MnPdGe (space group P-62m, no. 189) was studied in r²SCAN, where its shear modulus equals 36 GPa and its Young's modulus equals 97 GPa.

Mn5Co3 (space group P4/mmm) was studied in r²SCAN, where its shear modulus equals 90 GPa and its Young's modulus equals 222 GPa.

Within r²SCAN, Ba2MgH6 (space group P-3m1, no. 164) is found to have a shear modulus of 33 GPa and a Young's modulus of 78 GPa.

calcite-type indium borate (space group R-3c, no. 167) was studied in r²SCAN, where its shear modulus equals 77 GPa and its Young's modulus equals 202 GPa.

Ti3Ir3Al2 (space group P4/mmm) was studied in r²SCAN, where its shear modulus equals 102 GPa and its Young's modulus equals 261 GPa.

Fe7Ni5 (space group P4/mmm, no. 123) was studied in r²SCAN, where its shear modulus equals 37 GPa and its Young's modulus equals 103 GPa.

Within r²SCAN+rVV10, Na4P4O12·4H2O (space group P-1, no. 2) is found to have a shear modulus of 15 GPa and a Young's modulus of 40 GPa.

Within r²SCAN, rock-salt rubidium iodide is found to have a shear modulus of 6 GPa and a Young's modulus of 14 GPa. When it is measured, the shear modulus is 5.02 GPa (rock salt, 300 K, Hill average of measured single-crystal constants, ultrasonic pulse) and the Young's modulus is 13.04 GPa (NaCl structure, polycrystal, 298 K, Voigt-Reuss-Hill average of single-crystal constants, from single-crystal elastic constants).

Within r²SCAN, Ba3SrI8 (space group Pm, no. 6) is found to have a shear modulus of 8 GPa and a Young's modulus of 22 GPa.

Within r²SCAN+rVV10, NbTe4 (niobium tetratelluride) (space group P4/mcc, no. 124) is found to have a shear modulus of 25 GPa and a Young's modulus of 63 GPa.

Within r²SCAN, Co10OsB3 (space group Fm-3m, no. 225) is found to have a shear modulus of 109 GPa and a Young's modulus of 287 GPa.

Fe7Ni2 (space group P-3m1, no. 164) was studied in r²SCAN, where its shear modulus equals 89 GPa and its Young's modulus equals 229 GPa.

Within r²SCAN, Mn2Co2Al7 (space group C2/m, no. 12) is found to have a shear modulus of 84 GPa and a Young's modulus of 205 GPa.

Within r²SCAN+rVV10, ZrSe5 (space group Cmcm) is found to have a shear modulus of 14 GPa and a Young's modulus of 36 GPa.

NaYO2 (sodium yttrium oxide) (space group C2/c, no. 15) was studied in r²SCAN, where its shear modulus equals 64 GPa and its Young's modulus equals 160 GPa.

Within r²SCAN, V3C (space group Cmcm) is found to have a shear modulus of 145 GPa and a Young's modulus of 366 GPa.